Computed values

Task: estimate the DFT-r2SCAN result for orthorhombic intermetallic La$_2$PtAu (Amm2).
Answer: DOS at E$_F$ with SOC 0.78 per eV per atom

Q: What does DFT-r2SCAN give for SrPt2Ga5 (Immm)?
A: The DOS at E$_F$ with SOC is 0.27 per eV per atom.